Ti₄InGeC₂ (space group P6̄m2), (112̄0) surface, 7.7 Å thick film
functional: PBEsol
average DOS within approximately ±0.2 eV of the Fermi level: 0.619 states/eV per atom

Sr₂CuCrO₃S (space group P4/nmm), (100) surface, 7.7 Å thick film
functional: r2SCAN
electron affinity χ: 2.1 eV

ScRh6Ga5 (space group Cmmm), (010) surface, 19.2 Å film
functional: r²SCAN+SOC
surface energy γ: 1.5 J m-2

Sc2MoO6 (space group P42/mnm)
functional: HSE06
formation enthalpy: -2.9 eV atom⁻¹

SrAgVTe₃ (space group P2₁/m), (100) surface, 7.6 Å thick film
functional: HSE06
electron affinity χ: 4.2 eV

Sc7Co2S2 (space group Imm2)
functional: PBEsol
volume: 18 Å3/atom

MnPdO₄ (space group C2/m), neutral V_{O} center (next to 2 Mn and 1 Pd), supercell size: 36 atoms
functional: rVV10
remark: not the ground state
total magnetization of the cell: 18 μ_B
maximum atom-resolved spin moment: 2.586 μ_B

CaLaSe₂ (space group I4₁/amd), (001) surface, 11.9 Å thick film
functional: r2SCAN
mean nearest-neighbour distance: 2.937 Å
height difference between the highest and lowest nuclei in the film: 9.324 Å
shortest interatomic contact: 2.823 Å

PtAgCu5Al (space group R3m)
functional: PBEsol
volume: 13 Å3/atom

Mo₄C₃ (space group R3m), (112̄0) surface, 4.5 Å thick film
functional: PBEsol
E_vac − E_F: 4.3 eV

β-As₂Te₃
functional: GW (G₀W₀@r²SCAN)
remark: doubtful
computed largest energy gap near the Fermi level: 0.414 eV
computed electronic gap between occupied and empty levels: 0.414 eV
experimental value: As2Te3 (amorphous): optical gap = 0.82 eV (298 K, Tauc extrapolation, optical absorption)

Pd₂Pt₅Au₃Ag (space group Cm)
functional: EAM (force field)
G_H: 47.95 GPa
Young's modulus E in the Hill approximation: 134.4 GPa
ω_max(Γ) of the simulation cell: 172.8 cm^-1
enthalpy of mixing ΔH_mix from the C2/m end members Pd₂Au₈Ag and Pd₂Pt₈Ag: 115.9 meV atom⁻¹
Poisson's ratio (Voigt–Reuss–Hill average): 0.402
polycrystalline longitudinal sound velocity: 3.969 km/s

Mn₂FeGeN (space group I4/mcm)
functional: LDA
computed band gap: 0.0 eV

Nb₂CuCS₂ (space group P3m1), Sn_{Nb} center (3-fold site), 1 of 8 replaced
functional: HSE06
average DOS within approximately ±0.4 eV of the Fermi level: 0.156 states/eV per atom

CuTiGe (space group I4/mmm), (001) surface, 13.0 Å thick film
functional: PBEsol
average DOS within approximately ±0.2 eV of the Fermi level: 0.536 states/eV per atom

VMo₄ (space group C2/m), (001) surface, 10.7 Å thick film
functional: r2SCAN
average DOS within approximately ±0.2 eV of the Fermi level: 0.718 states/eV per atom

Th2S3-type Ti2O3 (space group Pnma), Hf substituting for Ti (site 2 of 2), 4.17% Hf
functional: r²SCAN50+SOC
remark: doubtful
computed largest energy gap near the Fermi level: 3.294 eV
computed electronic gap between occupied and empty levels: 3.294 eV
experimental value: undoped Ti2O3 (corundum): band gap = 0.1 eV (approximate, low-temperature semiconducting phase)

LaFeAl₁₁ (space group P1̄), neutral La_{Al} center (next to 8 Al and 1 Fe), 26-atom cell, μ_i = μ_i(pure element)
functional: HSE06
remark: doubtful: it includes the strain energy of another functional's geometry
defect formation enthalpy ΔH_f: 1.8 eV

Rh₂Co₃ (space group R3̄m), (101̄1) surface, 11.2 Å thick film
functional: optPBE-vdW
average DOS within approximately ±0.2 eV of the Fermi level: 1.450 states/eV per atom
spin polarisation near the Fermi level: -33.10 %
maximum atom-resolved spin moment: 1.877 μ_B

La₆AlCrO₂ (space group Fm3̄m)
functional: MS0
average DOS within approximately ±0.4 eV of the Fermi level: 0.832 states/eV per atom
spin polarisation near the Fermi level: -0.08 %
maximum atom-resolved spin moment: 3.993 μ_B

ordered Mg₀.₅Cd₀.₅Se (space group R3̄m), (112̄0) surface, 3.9 Å thick film
functional: LDA
VBM depth below vacuum: 5.6 eV

ZrVSb, (100)-oriented film, slab thickness of about 8 Å, indexed in the ordered cell, Sb atoms nearest the surface replaced with P
functional: r2SCAN
remark: doubtful: the cells may be in different spin or electronic states, so their differences needn't come from the stated change
magnetic moment: 0.3 μ_B/atom

ScMnGe (space group P6̄2m), (101̄0) surface, 11.3 Å thick film
functional: HSE06
magnetic moment: 1.3 μ_B/atom

Nb₂Cu (space group I4/mcm), (101) surface, 13.3 Å thick film
functional: PET-MAD-S 1.6 (machine-learned potential)
surface energy γ: 2.3 J m-2

Sc₂In₂GaN₅ (space group Immm), neutral Fᵢ center, 30-atom cell, μ_i = μ_i(pure element)
functional: SevenNet-0 (machine-learned potential)
defect formation enthalpy ΔH_f: -0.5 eV

Ba₂Sr₆Au (space group Fm3̄m), (111) surface, 21.1 Å thick film
functional: HSE03
remark: doubtful
average DOS within approximately ±0.2 eV of the Fermi level: 1.173 states/eV per atom

TlGeF₂Br (space group P2₁/m), freestanding sheet, 1-layer
functional: r²SCAN+rVV10
remark: doubtful: it includes the strain energy of another functional's geometry
formation enthalpy: -1.7 eV atom⁻¹

ordered NbW₀.₅Mo₀.₅, (110)-oriented film, thickness ≈ 9 Å, Cr substituted for the outermost Mo
functional: PBEsol
mean nearest-neighbour distance: 2.643 Å
thickness excluding van der Waals radii: 6.638 Å
nearest-neighbour separation between a substitutional atom and the host film: 2.566 Å

RhNiP (space group P31m)
functional: rVV10
average DOS within approximately ±0.4 eV of the Fermi level: 0.480 states/eV per atom

YScN₂ (space group Pmm2), Si_{N} center (site 6 of 8), 1 of 16 replaced
functional: r2SCAN
computed electronic gap between occupied and empty levels: 0.000 eV

ScIrSn (space group P6̄2m), (101̄0) surface, 19.5 Å thick film
functional: HSE06
average DOS within approximately ±0.2 eV of the Fermi level: 0.442 states/eV per atom

Ti₂W₃ (space group R3̄m)
functional: r2SCAN
volume: 16 Å3/atom